DFT results

MACE-MPA-0 (machine-learned potential) predicts that Pd5Ge [#67] has a volume of 15.2 Å3/atom.